First-principles data

r2SCAN+rVV10 run on (100) surface of Si0.5Ge0.5 in the 2×1 reconstruction with one Cl at each end of every dimer, etch step (*Ge)SiCl3 + *Ge-Cl → *Ge-*Ge + SiCl4(g), where the two that stay were already bonded before the step (SiCl4 leaving, with a neighbour's Cl; once the site has reacted with 2 HCl), at the silicon atom originally bound to chlorine at 2.03, 2.03 and 2.04 Å and to germanium at 2.43 Å, with the 2.43 Å bond being cleaved, 1.22 nm² slab model (remark: includes the strain of a crowded layer; may include the relief of strain in an etched pit; one random arrangement of the alloy) finished: zero-point correction to the reaction energy (to the separated products) = -0.03 eV
a collision-limit estimate on r2SCAN-D4//PBE0-D3(BJ) run on gas-phase reaction GeHF3 → GeF3 + H (remark: not checked against measurements) finished: maximum possible log10 k∞ at 200 °C, k∞ in s⁻¹ = -21.0, maximum possible log10 k∞ at 300 °C, k∞ in s⁻¹ = -14.4, maximum possible log10 k∞ at 400 °C, k∞ in s⁻¹ = -9.7
ωB97X-D3(BJ) run on gaseous AlClI⁻, singlet, anion of: chloroiodoaluminium finished: d(Al–Cl) = 2.252 Å, d(Al–I) = 2.703 Å, Cl-Al-I bond angle = 97 degrees
PBEsol run on amorphous SiO2 with a surface OH density of 4.1 nm⁻², band of the scissor of CH2 bonded to C and Si (one mode per cell) at the reacting site after the step O-H* + Si(nPr)(OMe)3 → O-Si(nPr)(OMe)2* + MeOH, 1.5 nm² supercell (remark: not checked against measurements; one small patch, and a learned potential made the glass; the product may have lower forms) finished: infrared band strength per cell for out-of-plane polarisation = 1.8 km/mol
DD-PBE0 on HSE06 geometries run on silicon, complex of tin at a substitutional site and a silicon interstitial, charge state +1, total spin 1/2, point group approx. Cs (remark: this charge is never the stable one) finished: spin population summed over all Si atoms = 0.98 electrons, spin population summed over all Sn atoms = 0.01 electrons
HSE06 ΔSCF on r2SCAN geometries run on aluminum nitride, tungsten-on-aluminum substitution, charge +3, atom: Al with 4 N at 1.86 to 2.02 Å, 3.2 Å from the defect (remark: such values missed their lab check, which had only other elements) finished: ΔE_B(Al 2p) relative to the perfect crystal = 1.71 eV
r2SCAN+rVV10 run on pristine (100) surface of TiN, (2,4-dimethylpentadienyl)(ethylcyclopentadienyl)ruthenium adsorbed on a full inhibitor layer of ethanol (bound by EtOH → C2H5O* + ½ H2; 6.7 per nm²), less one molecule per cell,, 1.78 nm² surface unit cell finished: shortest Ru–H distance between the molecule and an inhibitor (Ru in the molecule, H in the inhibitor) = 3.11 Å, elevation of the precursor's Ru above the highest non-hydrogen atom of the undisturbed layer = 2.6 Å, Bader net charge of the adsorbate = 0.02 e
transition-state theory on optB88-vdW//r2SCAN+rVV10 run on a-Al2O3 (7.2 OH/nm²), full inhibitor layer of 1,3-diisopropylimidazol-2-ylidene (bound by IiPr → IiPr*), supercell area 1.11 nm², surface density 0.9 molecules per nm² (remark: r2SCAN+rVV10 missed its lab check on layers' densities and losses; one more molecule would fit; one patch of a glass that a learned potential made; the slab has a lower form) finished: log10 of the first-order rate constant for molecular desorption in s⁻¹ at 150 °C = -5.7, log10 of the first-order rate constant for molecular desorption in s⁻¹ at 250 °C = -1.0, log10 of the first-order rate constant for molecular desorption in s⁻¹ at 350 °C = 2.2, log10 of the first-order rate constant for molecular desorption in s⁻¹ at 450 °C = 4.5
transition-state theory on PBE0-D3(BJ) run on the gas-phase reaction Lu(OEt)3 → LuH(OEt)2 + MeCHO (remark: not checked against measurements; the saddle lies below the separated products) finished: log10 of the high-pressure-limit rate constant in s⁻¹ at 200 °C = -7.2, log10 of the high-pressure-limit rate constant in s⁻¹ at 300 °C = -2.7, log10 of the high-pressure-limit rate constant in s⁻¹ at 400 °C = 0.5
rev-vdW-DF2 run on SiMe4 adsorbed on bare Ti(0001), adsorbed without dissociation, 0.84/nm² (remark: the program warned about an electronic state) finished: shortest bond from adsorbate C to surface Ti = 2.28 Å
harmonic transition-state theory on r2SCAN+rVV10//rev-vdW-DF2 run on decomposition of surface-bound BHCl to surface-bound BH and chlorine adatom on W(110) (remark: the same calculation in rev-vdW-DF2 missed its lab check on barriers) finished: 200 °C forward rate constant, log10(k/s⁻¹) = 8.2, 300 °C forward rate constant, log10(k/s⁻¹) = 8.9, 400 °C forward rate constant, log10(k/s⁻¹) = 9.4, base-10 logarithm of the per-site reverse rate constant in s⁻¹ at 300 °C and unit coverages = 1.6
LDA run on Zr-substituted rutile TiO2 (6 Zr_Ti per 8-f.u. cell), single SQS, zero stress, space group Cm, ideal rutile axes with a ≤ b (remark: not checked against measurements) finished: unit-cell edge length a = 4.758 Å, unit cell parameter b = 4.758 Å, lattice constant c = 3.150 Å, cell volume per formula unit = 35.66 Å³, largest departure of a unit-cell angle from 90° = 0.3 degrees
LDA run on a (001) superlattice of rutile TiO2 and HfO2, 3 and 1 cation planes in turn, stress-free, space group Imma, the ideal rutile cell's axes a ≤ b (remark: the same calculation in r2SCAN+rVV10 missed its lab check; undoped rutile TiO2 comes out much too soft) finished: soft-mode frequency ω_s in the a direction = 179 cm⁻¹, soft-mode frequency (E ∥ b) = 179 cm⁻¹, frequency of the c-polarised soft phonon = 64 cm⁻¹, relative contribution of the soft mode to the lattice dielectric constant along a = 0.64, soft-mode fraction of the ionic dielectric constant along b = 0.64, proportion of the ionic dielectric response along c arising from the soft phonon = 0.35
r2SCAN+rVV10 run on defective α-AlF3(01-12) surface with one AlF3 added as an ad-unit, reaction Al* + 3 F* + C2H6(g) → AlF2(C2H5)(g) + HF(g) at the added Al atom (originally bonded to 5 F), surface unit cell of 1.92 nm² (remark: this method missed its lab check on which materials etch) finished: net reaction energy per atom removed = 5.38 eV
PBEsol run on perovskite-type SrTiO3/BaTiO3 superlattice with (001) interfaces, repeating sequence of 1 then 3 cation planes, unstressed cell (remark: not checked against measurements) finished: ΔE_f w.r.t. 0.25 SrTiO3 + 0.75 BaTiO3 (both perovskite) = 8.5 meV per formula unit
r2SCAN + Landauer transport run on the hcp Ru(0001) / 7.3 N atoms per nm² / CsCl-type NiAl(110) junction, listed from the bottom up, matched at 13:7 surface cells, strained by up to 1.1%, close-packed rows parallel (remark: this method missed its lab check on sharp joins of pure metals; an idealized interface; a lower structure may exist) finished: specific resistance = 1.54 fΩ m², ⟨R⟩ for electrons impinging from the bottom Ru lead = 74.5 %, R̄ for electrons incident from the upper NiAl = 58.1 %, area-normalized Landauer conductance = 0.4305 ×10¹⁵ S/m²
CCSD(T)//ωB97X-D3(BJ) run on NiCl(NH2)(g) dissociating to NiCl(g) and NH2(g) (remark: not checked against measurements) finished: bond dissociation energy at 0 K = 3.29 eV
ωB97X-D3(BJ) run on gaseous MoCpMe2⁺, triplet, cation of: (cyclopentadienyl)dimethylmolybdenum (remark: a ground state's spin is unsure) finished: zero-point vibrational energy (ZPVE) = 4.213 eV
HSE06 run on a-InGaZnO4 at a low density of 5.53 g/cm³, O vacancy (charge +1; the missing O was bonded to 2 Ga and 3 Zn; nearest metals Ga at 1.6 Å, Zn at 2.3 Å, Zn at 2.4 Å, Ga at 2.4 Å and Zn at 2.4 Å) (remark: not checked against measurements; a learned potential made the glass) finished: ΔE vs. the mean of the q+1 and q−1 charge states (state q never stable if ΔE > 0) = 0.62 eV
HSE06 run on Ru9Zn7Sb8 in Fm-3m, r2SCAN structure finished: ρ₀λ product (constant mean free path approximation) = 43.0 ×10⁻¹⁶ Ω m²
r²SCAN run on wurtzite AlN doped with 25% Sc on the cation sites, with the dopants aligned in continuous columns along the c axis, Al36Sc12N48 supercell, zero stress, monodomain finished: C11 = 331 GPa, C12 = 148 GPa, C13 = 124 GPa, C33 = 263 GPa, C44 = 107 GPa
ωB97M-V//ωB97X-D3(BJ) run on gas-phase dissociation Mo(NtBu)2(NMe2) → Mo(NtBu)(NMe2) + NtBu (remark: not checked against measurements) finished: bond dissociation energy at 0 K = 4.71 eV
scalar-relativistic r2SCAN run on single gas-phase pair of neutral Ne and Kr atoms, lowest electronic state found, interaction energy divided by the bare nuclear Coulomb repulsion (remark: this method missed its lab check on noble gases' repulsion below 80 eV) finished: V(r)/[Z₁Z₂e²/(4πε₀r)] at a separation of 0.15 Å = 0.343, V(r)/[Z₁Z₂e²/(4πε₀r)] at a separation of 0.2 Å = 0.268, V(r)/[Z₁Z₂e²/(4πε₀r)] at a separation of 0.25 Å = 0.212, V(r)/[Z₁Z₂e²/(4πε₀r)] at a separation of 0.3 Å = 0.168, V(r)/[Z₁Z₂e²/(4πε₀r)] at a separation of 0.35 Å = 0.133, V(r)/[Z₁Z₂e²/(4πε₀r)] at a separation of 0.4 Å = 0.107
r2SCAN + Landauer transport run on O interstitial at the asymmetric 77° (9 -5 -4 -3)/(-3 8 -5 -7) grain boundary in hcp Ru, position 85 in the MLIP stability order of 116 sites (most stable = 1), coverage of 1.09 solute atoms per nm² (remark: this method missed its lab check on pure metals' clean boundaries; may depend on the cell's size) finished: additional specific resistance due to the solute = 0.129 fΩ m², specific resistance = 0.833 fΩ m², average electron reflection coefficient, incident from the (9 -5 -4 -3) grain = 55.3 %, average electron reflection coefficient, incident from the (-3 8 -5 -7) grain = 58.7 %, area-normalized Landauer conductance = 0.6846 ×10¹⁵ S/m²
ωB97M-V//ωB97X-D3(BJ) run on gas-phase dissociation HfMeCl2⁻ → HfCl2⁻ + CH3 (remark: not checked against measurements) finished: ΔE_diss(0 K) = 2.81 eV
HSE06 on r2SCAN geometries run on amorphous 1:1:2 indium-gallium-zinc oxide, O atom (bonded to 1 In, 1 Ga and 1 Zn; 3.48 Å from the defect) at an O vacancy (charge +2; the missing O was bonded to 2 In and 2 Zn; nearest metals In at 2.0 Å, Zn at 2.4 Å, In at 2.5 Å, Zn at 3.2 Å and Zn at 3.3 Å) (remark: such values missed their lab check; a learned potential made the glass; includes a lasting rearrangement of the glass) finished: ¹⁷O NMR quadrupolar coupling parameter C_Q = 4.80 MHz
PBE0-D3(BJ)/SMD//B3LYP-D4 run on aqueous-phase oxidative attack of H2O2 on the Ge–Ge bond of a Ge(GeH3)2F-GeH3 cluster representing germanium, 3 additional explicit water molecules, 1 M etchant, stepwise oxidation (remark: this method missed its lab check; in ωB97M-V/SMD it lies below a neighboring minimum, so is no barrier from that side) finished: free energy of TS1 with respect to the isolated reactants at 25 °C (Ge–O formation with 2 H transfers) = 71.1 kJ mol⁻¹
ωB97X-D3(BJ) run on gaseous SiCl2(NMe3)⁺, doublet, cation of: dichloro(trimethylamine)silicon finished: zero-point vibrational energy (ZPVE) = 3.516 eV
HSE06 on r2SCAN geometries run on amorphous oxide of Ga and Zn in the atomic ratio 1:2, Zn atom (bonded to 2 O and 1 H; to 4 O without the defect; 1.64 Å from the defect) at interstitial H (charge -1; as H on metal; nearest metals Zn at 1.6 Å, Zn at 1.6 Å, Zn at 2.6 Å, Zn at 2.8 Å and Zn at 3.5 Å) (remark: such values missed their lab check; a learned potential made the glass; usually not the lowest form at this charge; includes a lasting rearrangement of the glass) finished: nuclear quadrupole coupling constant C_Q of ⁶⁷Zn = 57.8 MHz
RPBE run on Si DB backed by three Si atoms near the Si(001)/Al2O3 interface, 0.5 Å into the Si from interface 2, the lower (001) face of Si against Al2O3, total charge 0, reaction: Si• + HF → Si-F + H (remark: one path at one site in one model; the released atom ends up bonded, not free; an end point may not be fully relaxed; more than one step, with one saddle converged; not checked against measurements) finished: forward energy barrier = 0.23 eV
r2SCAN molecular dynamics run on pristine platinum (111) surface, one impact of a neutral 14.3 eV Xe atom, snapshot at maximum force on the projectile, 45° off normal, 0 K slab, initial line of flight 0.88 and 1.29 Å from two outermost-layer Pt atoms (remark: one trajectory, not a mean) finished: total force on the impinging particle = 27.0 eV/Å, d(projectile–nearest Pt) = 1.96 Å, signed depth of the projectile from the uppermost host atom (positive downward) = -1.68 Å, E_kin,proj = 4.85 eV
harmonic transition-state theory on optB88-vdW//rev-vdW-DF2 run on the reaction NO* → N* + O* on Al/Sc-terminated Al3Sc(111) (remark: the same calculation in rev-vdW-DF2 missed its lab check on barriers) finished: 200 °C forward rate constant, log10(k/s⁻¹) = 11.8, 300 °C forward rate constant, log10(k/s⁻¹) = 12.1, 400 °C forward rate constant, log10(k/s⁻¹) = 12.3, base-10 logarithm of the per-site reverse rate constant in s⁻¹ at 300 °C and unit coverages = -20.2